Computed values

Within DFT-r2SCAN, TaCa₃O₆ in C2/m ((100)-plane biaxial strain: +1.5%) is found to have a near-Fermi-level density of states (DOS, window half-width ≈ 0.2 eV) of 0.936 states/eV per atom, a strain-induced change in total energy of 3.729 meV per atom and an average in-plane stress (tensile positive) of 3.030 GPa. Fe₂Pr₂O₃Se₂ in I4/mmm ((001)-plane biaxial strain: +1.5%) was studied in LDA (VWN), where its near-Fermi-level density of states (DOS, window half-width ≈ 0.2 eV) equals 2.948 states/eV per atom, its degree of spin polarisation around EF equals 73.90 % and its highest spin magnetic moment among all atomic sites equals 2.828 μB. FeCo2Ga in Fm-3m (at 6 GPa) was studied in BLYP, where its near-Fermi-level density of states (DOS, window half-width ≈ 0.2 eV) equals 0.263 states/eV per atom, its average Fermi velocity equals 6.296 10⁵ m/s, its degree of spin polarisation around EF equals 57.87 % and its highest spin magnetic moment among all atomic sites equals 2.777 μB. Within DFT-PBEsol, Fe2PdAlC in P4/mmm is found to have a near-Fermi-level density of states (DOS, window half-width ≈ 0.2 eV) of 0.762 states/eV per atom, a degree of spin polarisation around EF of -44.90 %, a highest spin magnetic moment among all atomic sites of 1.324 μB, a magnetocrystalline anisotropy energy E_MCA (positive favors an easy axis) of -0.045 meV per atom, a MCA energy density (+ easy axis, − easy plane) of -0.630 MJ/m³ and an atomic orbital magnetic moment (most magnetic element) of 0.022 μB. Within DFT (LDA), Mg3Lu4Ga in P4/mmm is found to have a near-Fermi-level density of states (DOS, window half-width ≈ 0.2 eV) of 0.880 states/eV per atom. FeZrSi in P4/nmm (lattice parameters set to LuFeSi values) was studied in DFT-r2SCAN, where its near-Fermi-level density of states (DOS, window half-width ≈ 0.2 eV) equals 0.384 states/eV per atom, its GH equals 77.65 GPa, its VRH Young's modulus equals 186.7 GPa, its stiffness matrix element C11 equals 221.8 GPa, its stiffness matrix element C12 equals 56.20 GPa and its stiffness matrix element C13 equals 51.88 GPa. Within PBEsol+SOC, MnCuNi2Al4 in P4/mmm is found to have a near-Fermi-level density of states (DOS, window half-width ≈ 0.2 eV) of 0.412 states/eV per atom, a highest spin magnetic moment among all atomic sites of 2.303 μB and a maximum absolute local orbital moment of 0.011 μB. Pb₂SiC in R3m (0.5 GPa) was studied in HISS, where its near-Fermi-level density of states (DOS, window half-width ≈ 0.2 eV) equals 0.213 states/eV per atom. Pb₃BeS₃Se in Pmmm was studied in TASK, where its near-Fermi-level density of states (DOS, window half-width ≈ 0.2 eV) equals 0.059 states/eV per atom. V₂La₂C₃ in C2/m was studied in vdW-DF, where its near-Fermi-level density of states (DOS, window half-width ≈ 0.2 eV) equals 0.649 states/eV per atom. Co₇Mn in Fm3̄m ((110)-plane biaxial strain: -0.5%) was studied in DFT-r2SCAN, where its near-Fermi-level density of states (DOS, window half-width ≈ 0.2 eV) equals 0.580 states/eV per atom, its degree of spin polarisation around EF equals -51.83 % and its highest spin magnetic moment among all atomic sites equals 3.202 μB. W₂Zr₃ in I4/mmm (uniaxial strain ε = -0.8% along [001]) was studied in r2SCAN+SOC, where its near-Fermi-level density of states (DOS, window half-width ≈ 0.2 eV) equals 1.425 states/eV per atom, its strain-induced change in total energy equals 0.286 meV per atom and its axial stress under uniaxial loading (tensile positive) equals -0.517 GPa. 3R-TaS₂ (uniaxial strain ε = -1% along [11̄00]) was studied in rev-vdW-DF2, where its near-Fermi-level density of states (DOS, window half-width ≈ 0.2 eV) equals 0.771 states/eV per atom, its average Fermi velocity equals 2.633 10⁵ m/s, its strain-induced change in total energy equals 1.115 meV per atom and its axial stress under uniaxial loading (tensile positive) equals -1.758 GPa. Within DFT-r2SCAN, YIr2Zn3 in P6/mmm is found to have a near-Fermi-level density of states (DOS, window half-width ≈ 0.2 eV) of 0.856 states/eV per atom. Within DFT-PBEsol, SnPtCd in F4̄3m (lattice parameters set to MgPtSn values) is found to have a near-Fermi-level density of states (DOS, window half-width ≈ 0.2 eV) of 0.382 states/eV per atom, an average Fermi velocity of 10.96 10⁵ m/s, a GH of 26.61 GPa, a VRH Young's modulus of 74.71 GPa, a stiffness matrix element C11 of 162.1 GPa and a stiffness matrix element C12 of 113.0 GPa. Within DFT-PBEsol, LaNi4Pb in Cmmm is found to have a near-Fermi-level density of states (DOS, window half-width ≈ 0.2 eV) of 0.830 states/eV per atom. Pd₇Ge in Fm3̄m was studied in DFT-PBEsol, where its near-Fermi-level density of states (DOS, window half-width ≈ 0.2 eV) equals 1.280 states/eV per atom, its GH equals 49.09 GPa, its VRH Young's modulus equals 136.1 GPa, its stiffness matrix element C11 equals 236.6 GPa, its stiffness matrix element C12 equals 180.4 GPa and its stiffness matrix element C44 equals 71.32 GPa. Within WC, AuPd2CuSn2 in P3m1 (+1% uniaxial strain along [1-100], other dimensions held) is found to have a near-Fermi-level density of states (DOS, window half-width ≈ 0.2 eV) of 0.342 states/eV per atom. Within TM, Ta2Ru4CuNi in P4/mmm is found to have a near-Fermi-level density of states (DOS, window half-width ≈ 0.2 eV) of 0.760 states/eV per atom. InAgNiCu in Pmm2 (lattice parameters set to CuAuAgIn values) was studied in DFT-PBEsol, where its near-Fermi-level density of states (DOS, window half-width ≈ 0.2 eV) equals 0.509 states/eV per atom. Within DFT-HSE06, Ga₂In₂BAs₅ in R3m is found to have a near-Fermi-level density of states (DOS, window half-width ≈ 0.2 eV) of 0.024 states/eV per atom. Sn₂Ag₆Ca in P4/mmm was studied in r2SCAN-L, where its near-Fermi-level density of states (DOS, window half-width ≈ 0.2 eV) equals 0.261 states/eV per atom. Within DFT-PBEsol, Hf3IrPdIn3 in P-6 (-2% biaxial strain in the (11-20) plane) is found to have a near-Fermi-level density of states (DOS, window half-width ≈ 0.2 eV) of 0.434 states/eV per atom and an average in-plane stress (tensile positive) of -4.392 GPa. Rb2CuNiCl6 in P-3m1 (+2% biaxial strain in the (0001) plane) was studied in MGGAC (remark: doubtful: the average over energy may be far from the value at the Fermi level itself, and can even change the other way), where its near-Fermi-level density of states (DOS, window half-width ≈ 0.2 eV) equals 0.508 states/eV per atom.